Simulation summary

| Formula | Space group | Method | Remark | Result | lab value |
|---|---|---|---|---|---|
| ScMoO4 | P-1 | r²SCAN | - | mean surface energy of the equilibrium shape 0.975 J/m²; share of the equilibrium shape on its main form of face 21 %; flatness of the equilibrium shape 1.12; elongation of the equilibrium shape 1.31; sphericity of the equilibrium shape 0.91; formation energy of a 5 nm particle -2.716 eV per atom | - |
| TiHfN$_{2}$ | C2/m | r²SCAN | - | mean surface energy of the equilibrium shape 1.608 J/m²; share of the equilibrium shape on its main form of face 64 %; flatness of the equilibrium shape 1.03; elongation of the equilibrium shape 1.02; sphericity of the equilibrium shape 0.82; formation energy of a 5 nm particle -1.740 eV per atom | - |
| In$_{5}$La | Cmmm | r²SCAN+rVV10 | - | mean surface energy of the equilibrium shape 0.71 J/m²; flatness of the equilibrium shape 1.036; elongation of the equilibrium shape 1.04; sphericity of the equilibrium shape 0.94; formation energy of a 5 nm particle -0.220 eV per atom | - |
| tetragonal hafnium dioxide | - | r²SCAN | - | mean surface energy of the equilibrium shape 1.34 J/m²; share of the equilibrium shape on its main form of face 43 %; flatness of the equilibrium shape 1.26; elongation of the equilibrium shape 1; sphericity of the equilibrium shape 0.909; formation energy of a 5 nm particle -3.632 eV per atom | - |
| TiTe5 | Cmcm | r²SCAN+D3 | - | mean surface energy of the equilibrium shape 0.29 J/m²; share of the equilibrium shape on its main form of face 41 %; flatness of the equilibrium shape 2.07; elongation of the equilibrium shape 1.28; sphericity of the equilibrium shape 0.83; formation energy of a 5 nm particle -0.317 eV per atom | - |
| fcc nickel | - | r²SCAN | - | mean surface energy of the equilibrium shape 2.269 J/m²; flatness of the equilibrium shape 1; elongation of the equilibrium shape 1; sphericity of the equilibrium shape 0.93; formation energy of a 5 nm particle 0.191 eV per atom | mean surface energy = 2.28 J/m² |
| Ir$_{2}$Hf$_{3}$Y | Fd-3m | r²SCAN | - | mean surface energy of the equilibrium shape 1.528 J/m²; share of the equilibrium shape on its main form of face 47 %; flatness of the equilibrium shape 1; elongation of the equilibrium shape 1; sphericity of the equilibrium shape 0.96; formation energy of a 5 nm particle -0.388 eV per atom | - |
| NbTi$_{2}$O$_{6}$ | P4$_{2}$/mnm | r²SCAN | - | mean surface energy of the equilibrium shape 0.84 J/m²; share of the equilibrium shape on its main form of face 67 %; flatness of the equilibrium shape 1; elongation of the equilibrium shape 1.77; sphericity of the equilibrium shape 0.85; formation energy of a 5 nm particle -3.059 eV per atom | - |
| W$_{3}$B$_{2}$ | Cmmm | r²SCAN | - | mean surface energy of the equilibrium shape 2.97 J/m²; share of the equilibrium shape on its main form of face 52.3 %; flatness of the equilibrium shape 1.03; elongation of the equilibrium shape 1.01; sphericity of the equilibrium shape 0.92; formation energy of a 5 nm particle -0.012 eV per atom | - |
| MnCo2Ga8 | P4/mmm | r²SCAN | with most of the surface rearranged | mean surface energy of the equilibrium shape 0.77 J/m²; elongation of the equilibrium shape 1 | - |
| In$_{2}$MgY$_{3}$ | P-3m1 | r²SCAN+rVV10 | - | mean surface energy of the equilibrium shape 1.26 J/m²; share of the equilibrium shape on its main form of face 24 %; flatness of the equilibrium shape 1.002; elongation of the equilibrium shape 1; sphericity of the equilibrium shape 0.96; formation energy of a 5 nm particle -0.260 eV per atom | - |
| Li$_{2}$TeCl$_{6}$ | P-31m | r²SCAN+rVV10 | with most of the surface rearranged | mean surface energy of the equilibrium shape 0.17 J/m²; share of the equilibrium shape on its main form of face 99 %; flatness of the equilibrium shape 1; elongation of the equilibrium shape 1.62; formation energy of a 5 nm particle -1.310 eV per atom | - |